Compound, Case, Functional, Remark, Result
pristine (0001) facet of Re, "ordered monolayer of the thiol C4H10S (R-SH → RS* + ½ H2, R = butyl), 5.08 molecules per nm², 1 per cell", r2SCAN+rVV10 on rev-vdW-DF2 geometries, this kind of calculation missed its lab check; such changes were mostly too negative, change in work function on coating -1.64 eV
wurtzite Al0.67Sc0.33N(0001) film sandwiched between two Mo(110) electrodes under short-circuit boundary conditions, "8 cation planes thick, ordered alloy with zigzag chains of the rarer cation, bcc Mo strained to fit the film, single domain, with 1/3 O added for each outermost cation at its top interface, polarized toward the top interface", r2SCAN+rVV10, the same calculation in HSE06 missed its lab check; an interface reacted, electron barrier (interface that the polarization points away from) 0.98 eV; electron barrier (interface that the polarization points toward) 1.25 eV; hole barrier (interface that the polarization points away from) 2.33 eV; hole barrier (interface that the polarization points toward) 2.06 eV